Computed values

crystal  case  method  remark  result
aqueous conversion of [Sb(H2PO4)2(OH)(H2O)] (seesaw, singlet, ligand bound by 2 phosphoryl O, protonated at phosphoryl O ×4) to [Sb(HPO4)(H2PO4)(H2O)2] (seesaw, singlet, ligand bound by 2 phosphoryl O, protonated at phosphoryl O ×3)  balanced by liquid water; ligand, in any protonation state: phosphate  r2SCAN-D4/SMD//B3LYP-D4 with no outer waters  not checked against measurements  standard Gibbs free energy change at 25 °C 4.2 kJ/mol
reaction SiCl* + H* → HCl* + Si* on Ni-terminated δ-Ni2Si(100) (axes b < a < c) precovered with 15.3 Si per nm²  supercell area of 1.05 nm²  r2SCAN+rVV10//rev-vdW-DF2  the same calculation in rev-vdW-DF2 missed its lab check on clean surfaces' barriers; the barrier may be too high, as the path starts above the reactants' lowest state; it binds differently on the clean surface  transition-state destabilization relative to the clean surface, both energies referenced to the gas (positive = less stable) 1.28 eV
restructured a-Si3N4 with NH2 and NH  one impact of a neutral 35 eV Ar atom, incident along the normal, aimed at a point 0.1 Å from the highest Si atom, on a line that passes 0.60 Å from H 0.7 Å above the top and 0.66 Å from N at the top, slab at 0 K, at the moment of the greatest force on the projectile  r2SCAN molecular dynamics  the total energy wasn't well conserved; one trajectory, not a mean; a learned potential made the glass  projectile kinetic energy 18.69 eV
SiO2 (amorphous, dried, strained and exposed Si, free OH: 1.4/nm²)  surface Si atom (bonded to 4 O, and to Co of the adsorbate; 1.5 Å below the adsorbate-free surface's top heavy atom) beside intact adsorbed CoCp(CO)2, areal coverage of 0.69 per square nanometer  r2SCAN+rVV10  one small patch, and a learned potential made the glass; the surface is metastable, as it has a lower form; at best metastable, as a reacted form is lower  length of the shortest silicon–oxygen bond 1.70 angstrom; Si-O bond length (max) 1.73 angstrom; Si–Co bond length to the adsorbate 2.62 angstrom
zinc-blende ZnTe  hydrogen interstitial, total spin moment of 0 μB in the +1 charge state and 1 μB in the 0 charge state  DD-r2SCAN  one charge is never the lowest (negative U); such values missed their lab check  Franck–Condon relaxation energy in charge state +1 after a vertical transition from charge state 0 0.73 eV; Huang–Rhys factor in charge state +1, starting from the geometry of charge state 0 34; effective vibrational quantum ħΩ at charge +1 along the generalized coordinate Q between charge states +1 and 0 21 meV; Franck–Condon relaxation energy in charge state 0 after a vertical transition from charge state +1 0.76 eV; Huang–Rhys factor in charge state 0, starting from the geometry of charge state +1 36; effective vibrational quantum ħΩ at charge 0 along the generalized coordinate Q between charge states +1 and 0 21 meV
4H-SiC  complex of silicon-site magnesium and silicon-site titanium, 4H polytype, charge 0, spin 1, on the quasi-cubic site of Si and the quasi-cubic site of Si, about C1 symmetry, nucleus: Si with 4 C at 1.86 to 1.88 Å, 1.86 Å from the atom with the most spin  DD-PBE0 on HSE06 geometries  the ground state is unsure; the isotropic part lacks core polarization  isotropic HFCC of ²⁹Si 11.9 MHz; ²⁹Si dipolar hyperfine coupling T (A∥ = a_iso + 2T) -0.35 MHz
InGaZnO4 (amorphous, quench rate = 3 K/ps)  O atom (bonded to 1 In and 2 Ga; 2.98 Å from the defect) at an O vacancy with one H 2.1 Å away (charge -1; as H on metal; the missing O was bonded to 2 In, 1 Ga and 1 Zn; the metals nearest to the vacant site are In at 1.3 Å, In at 2.1 Å, Ga at 2.3 Å, Zn at 2.7 Å and Ga at 3.4 Å)  LAK on r2SCAN geometries  such values missed their lab check; a learned potential made the glass; metals trap two of the electrons, and in HSE06 such forms are almost never as stable as charge +1  ¹⁷O C_Q 3.55 MHz
amorphous ternary oxide containing indium and zinc in a mole ratio of 1 to 3  O atom (bonded to 4 Zn; 3.28 Å from the defect) at an O vacancy holding two H (charge +2; as one H on metal and a hydroxyl; the missing O was bonded to 1 In and 3 Zn; nearest metals In at 1.9 Å, Zn at 2.2 Å, Zn at 2.2 Å, Zn at 2.3 Å and In at 3.3 Å)  r2SCAN meta-GGA  not checked against measurements; a learned potential made the glass; without the cell's charged background, about 0.2 eV higher per unit of positive charge; with the core hole its sign may differ  initial-state O 1s binding energy relative to the average for oxygen in the defect-free film 0.21 eV; O 1s binding energy shift in the initial-state approximation, relative to the same atom without the defect 0.03 eV
splitting of CF3C(O)2CHC(CF3)O* into co-products CHC(CF3)O* and CF3C(O)O* on the (100) face of rhodium  -  optB88-vdW//rev-vdW-DF2  the same calculation in rev-vdW-DF2 missed its lab check  Ea from the adsorbed reactant 0.59 eV
a-InGaZnO (In:Ga:Zn = 1:3:6)  Zn atom (with a share of the trapped electrons; neighbours O at 1.94, 1.95 and 2.01 Å; nearest metal In at 2.56 Å; 3.58 Å from the defect) at interstitial H (charge -1; as a hydroxyl; nearest metals Zn at 2.3 Å, Zn at 2.4 Å, Ga at 2.6 Å, Zn at 2.6 Å and In at 3.0 Å)  r2SCAN meta-GGA  a learned potential made the glass; metals trap two of the electrons, and in HSE06 such forms are almost never as stable as charge +1; includes a lasting rearrangement of the glass  change in s-orbital occupation in the atomic sphere relative to the same atom in the defect-free structure 0.05
SiH2I2(ads) → SiH2I(ads) + I(ads) on Si-terminated tetragonal MoSi2(112), (CH3)3CN-precovered at 2.4 nm⁻²  supercell area of 1.65 nm²  r2SCAN+rVV10//rev-vdW-DF2  not checked against measurements  ΔE_rxn (species adsorbed separately) -1.22 eV
protonolysis reaction Sn(NH2)Cl(g) + NH3(g) → Sn(NH2)2(g) + HCl(g)  -  collision-limit rate theory on r2SCAN-D4//ωB97X-D3(BJ)  the same calculation in ωB97M-V missed its lab check on rates; no saddle was found, and the real rate may be far lower  log10 of an upper bound on the high-pressure-limit rate coefficient in cm³ molecule⁻¹ s⁻¹ at 100 °C -24.2; log10 of an upper bound on the high-pressure-limit rate coefficient in cm³ molecule⁻¹ s⁻¹ at 200 °C -21.0; log10 of an upper bound on the high-pressure-limit rate coefficient in cm³ molecule⁻¹ s⁻¹ at 300 °C -19.0; log10 of an upper bound on the high-pressure-limit rate coefficient in cm³ molecule⁻¹ s⁻¹ at 400 °C -17.5